DFT results

theta-Al2O3, defect pair of a H interstitial defect and Ga substituting for Al, charge state +1, C1 symmetry by HSE06 at r²SCAN's lattice => length of the shortest H–O bond at the defect center in a supercell of 100 lattice sites with single-k-point sampling 1.077 Å, H···O distance from the defect's H to the nearest acceptor it faces (100-site supercell, single k-point) 1.345 Å
dissociation of adsorbed MoOCl3 into adsorbed MoOCl2 and Cl on H-precovered Mo(110) (10.7 H atoms per nm²), A = 1.12 nm² by harmonic transition-state theory on optB88-vdW//rev-vdW-DF2 (remark: the same calculation in rev-vdW-DF2 missed its lab check on clean surfaces' barriers; the barrier may be too low, as DFT didn't follow the whole path; may be too fast, as any rise to the separated fragments isn't counted) => base-10 logarithm of the reaction probability per incident gas molecule at 300 °C, if not blocked by the layer 0.0
Ni3Si (Pm-3m), Ti migration by the vacancy mechanism, on Ni's site, paired with a vacancy of Ni by RPBE on r²SCAN geometries (remark: not checked against measurements; an upper bound; activation energies built on it missed their lab check) => barrier to long-range 3D migration 0.93 eV, energy of the highest solute–vacancy exchange transition state above the lowest-energy solute–vacancy pair 0.32 eV
product complex of the gas-phase protolysis Sc(N(CH3)2)3 + CH3OH → Sc(N(CH3)2)2(CH3O) + HN(CH3)2, singlet spin state by ωB97X-D3(BJ) => entropy minus the summed entropies of the isolated reactants, all at 1 bar and 298 K -144.8 J/(mol K), Hirshfeld partial charge summed over the first reactant's atoms 0.16 e
2H-MoS2 (P63/mmc) with P on 1.56% of the S sites (5.8×10²⁰ cm⁻³), bulk layered crystal, periodic array of neutral dopants, at the undoped r2SCAN+rVV10 lattice, no spin-orbit coupling by LAK on r²SCAN+rVV10 geometries (remark: not checked against measurements) => Ec(K) − E_CBM in the undoped host 0.038 eV, doping-induced change in the K conduction-valley energy relative to the CBM 0.002 eV
monoclinic HfO2 (P21/c), Ca on Hf's site next to Ta on Hf's site, charge -2, spin 1/2, about C1 symmetry, nucleus: Hf with 7 O at 2.06 to 2.25 Å, 3.43 Å from the atom with the most spin by PBEsol on HSE06 geometries (remark: hardly checked against measurements for such a metal; the isotropic part lacks core polarization) => ¹⁷⁷Hf Fermi contact hyperfine interaction 13.1 MHz, ¹⁷⁷Hf anisotropic hyperfine parameter b (A∥ = a + 2b) 0.68 MHz
one In adatom on H-terminated Ru(0001) with H in every fcc hollow by transition-state theory on RPBE with r²SCAN+rVV10's prefactor (remark: the same calculation in r2SCAN+rVV10 missed its lab check on barriers; only a scale, as the barrier is under 3 kT) => adatom hop rate per path along the easy diffusion direction at 25 °C 1.6e+11 s⁻¹, adatom hop rate per path along the easy diffusion direction at 100 °C 2.4e+11 s⁻¹, adatom hop rate per path along the easy diffusion direction at 250 °C 3.7e+11 s⁻¹, adatom hop rate per path along the easy diffusion direction at 400 °C 4.8e+11 s⁻¹
bare Cu2O(111) surface, O atom (bonded to C; accepting an H bond from O) of intact adsorbed hexafluoroacetylacetone (enol), adsorption density 0.81 nm⁻² by r²SCAN on r²SCAN+rVV10 geometries (remark: another termination may be more stable; the surface is metastable, as it has a lower form; includes a rearrangement of the slab; at best metastable, as a reacted form is lower; less sure, as electrons probably drifted into a level that the hole pulls down) => final-state partial charge on O from Bader analysis, including the charge of the core hole -0.71 e, change in adsorbate Bader electron population from the ground state to the core-hole state (overestimates electron transfer) 0.39
SiH2(NHtBu)2 adsorbed on GaN(0001), with OH on three in four of the top Ga atoms and H2O on the rest, coverage 0.95 × 10¹⁴ cm⁻², molecular state by ωB97M-V//r²SCAN+rVV10 (remark: not checked against measurements; the slab has an unscreened polarization field; the surface is metastable, as it has a lower form) => adsorption energy, negative when adsorption is favourable -0.90 eV
Ta_6 on β-Si3N4(10-10) (4.5 NH2 nm⁻² and 4.5 NH nm⁻²), unreacted adsorbed state by r²SCAN+rVV10 (remark: this method missed its lab check; rests on an intact structure that is metastable against reacting with the surface; the flat form isn't level) => E(heaped or upright) − E(flat-lying) -4.84 eV
a single H adatom on bare monoclinic ZrO2(-111) by transition-state theory on PBEsol with r²SCAN+rVV10's prefactor (remark: the same calculation in r2SCAN+rVV10 missed its lab check on barriers; it may desorb before it hops) => adatom hop rate per path along the easy diffusion direction at 25 °C 3.6e-11 s⁻¹, adatom hop rate per path along the easy diffusion direction at 100 °C 1.9e-06 s⁻¹, adatom hop rate per path along the easy diffusion direction at 250 °C 0.43 s⁻¹, adatom hop rate per path along the easy diffusion direction at 400 °C 410 s⁻¹
amorphous InGaO_x (In/Ga = 1/2), O atom (bonded to 1 In and 2 Ga; 2.85 Å from the defect) at interstitial H (charge +1; as a hydroxyl; nearest metals Ga at 2.5 Å, Ga at 2.6 Å, Ga at 2.8 Å, Ga at 2.9 Å and In at 3.1 Å) by DFT-r2SCAN (remark: such values missed their lab check; a learned potential made the glass; includes a lasting rearrangement of the glass) => C_Q(¹⁷O) 3.41 MHz, EFG tensor asymmetry 0.50
NbAl3 (I4/mmm, #139), decohesion between adjacent (101) planes, D0₂₂-type, symmetric Al termination, interplanar gap at the cut 0.87 Å by DFT-r2SCAN (remark: r2SCAN probably overstates the clean faces' magnetism) => largest site magnetic moment with the two halves pulled rigidly apart by 2.6 Å 0.62 μ_B, largest site magnetic moment with the two halves pulled rigidly apart by 3.6 Å 0.70 μ_B, maximum local magnetic moment at large rigid separation 0.69 μ_B
O vacancy near the interface of ZrO2/SiO2 on the Si(001) substrate, 2.3 Å into the amorphous SiO2 from interface 3, the second interface of SiO2 with ZrO2, at a site bonded to 2 Si, Fermi level at the VBM of Si, against O2 molecules by HISS (remark: one site in one model; not checked against measurements) => ΔHf (q = 0) 6.05 eV
(101) surface of α-cristobalite SiO2 with a single-silanol density of 4.9 nm⁻², etch step (*NH)Si(CH3)3 + H2O(g) → *NH2 + Si(CH3)3(OH)(g) (H2O breaking the last Si-N back bond), in-plane cell area of 1.63 nm² by transition-state theory on HSE06-D3(BJ)//r²SCAN+rVV10 with a ωB97M-V cluster correction (remark: r2SCAN+rVV10 missed its lab check on barriers; a lower path may exist) => log10 of the forward rate per vacant site (s⁻¹) from the gas at a reactant partial pressure of 1 Torr and 25 °C -10.5, log10 of the forward rate per vacant site (s⁻¹) from the gas at a reactant partial pressure of 1 Torr and 250 °C -5.7, log10 of the forward rate per vacant site (s⁻¹) from the gas at a reactant partial pressure of 1 Torr and 600 °C -3.1, log10 of the elementary-step rate constant in s⁻¹ from the adsorbed state at T = 25 °C -10.1, log10 of the elementary-step rate constant in s⁻¹ from the adsorbed state at T = 250 °C -1.1, log10 of the elementary-step rate constant in s⁻¹ from the adsorbed state at T = 600 °C 3.7
HfZrO4 (Pc, #7), defect pair of Sc substituting for Hf and C substituting for O, ordered phase of the alloy, minimum-energy defect configuration at each q by DD-r²SCAN (remark: the spin is unsure; not checked against measurements) => lowest principal value of the force dipole tensor at defect charge q = +1, Fermi level at the top of the valence band (positive when it dilates the crystal) -0.2 eV, P2 (principal elastic dipole components ordered P1 ≤ P2 ≤ P3, positive = expansive), q = +1, EF = E_VBM 6.4 eV, largest eigenvalue of the defect force-dipole tensor at charge +1, with the Fermi level at the valence band edge (positive when the defect expands the lattice) 8.5 eV